First-principles data

DFT (r2SCAN) predicts that the 48 In atoms in amorphous In-Ga mixed oxide with a molar In-to-Ga ratio of 2:1 (no defects, quench #8) (remark: such values missed their lab check, which had only other elements; a learned potential made the glass) has an average absolute nuclear quadrupole coupling constant C_Q of ¹¹⁵In across all sites of 217 MHz, a mean absolute ¹¹⁵In quadrupolar coupling constant C_Q over the 14 sites coordinated by 5 O atoms of 221 MHz, a mean absolute ¹¹⁵In quadrupolar coupling constant C_Q over the 30 sites coordinated by 6 O atoms of 215 MHz and a mean absolute ¹¹⁵In quadrupolar coupling constant C_Q over the 4 sites coordinated by 7 O atoms of 218 MHz.
DFT (r2SCAN) gives the 24 In atoms in amorphous In-Ga mixed oxide with a molar In-to-Ga ratio of 1:2 (no defects, quench #3) (remark: such values missed their lab check, which had only other elements; a learned potential made the glass) an average absolute nuclear quadrupole coupling constant C_Q of ¹¹⁵In across all sites of 225 MHz, a mean absolute ¹¹⁵In quadrupolar coupling constant C_Q over the 9 sites coordinated by 5 O atoms of 224 MHz and a mean absolute ¹¹⁵In quadrupolar coupling constant C_Q over the 14 sites coordinated by 6 O atoms of 233 MHz.
HSE06 on r2SCAN geometries gives the 7 In atoms in amorphous In-Ga-Zn oxide (In:Ga:Zn = 1:3:6) (defect-free, quenched sample 7) (remark: such values missed their lab check, which had only other elements; a learned potential made the glass) an average absolute nuclear quadrupole coupling constant C_Q of ¹¹⁵In across all sites of 191 MHz and a mean absolute ¹¹⁵In quadrupolar coupling constant C_Q over the 4 sites coordinated by 5 O atoms of 165 MHz.
HSE06 on r2SCAN geometries gives the 42 In atoms in amorphous 3:1:1 indium-gallium-zinc oxide (no defects, quench #5) (remark: such values missed their lab check, which had only other elements; a learned potential made the glass) an average absolute nuclear quadrupole coupling constant C_Q of ¹¹⁵In across all sites of 217 MHz, a mean absolute ¹¹⁵In quadrupolar coupling constant C_Q over the 19 sites coordinated by 5 O atoms of 224 MHz and a mean absolute ¹¹⁵In quadrupolar coupling constant C_Q over the 21 sites coordinated by 6 O atoms of 207 MHz.
DFT (r2SCAN) gives amorphous 1:4:1 indium-gallium-zinc oxide (pristine) (remark: such values missed their lab check, which had only other elements; a learned potential made the glass) a site-averaged absolute QCC (C_Q) of In-115, mean across 8 quenched structures of 199 MHz, a mean absolute ¹¹⁵In quadrupolar coupling constant C_Q (minimum of 8 quenched samples) of 168 MHz, a ¹¹⁵In ⟨abs(C_Q)⟩ (max over 8 quenched cells) of 226 MHz and a 1σ scatter of the mean quadrupole coupling constant magnitude C_Q of ¹¹⁵In over 8 quenched samples of 21 MHz.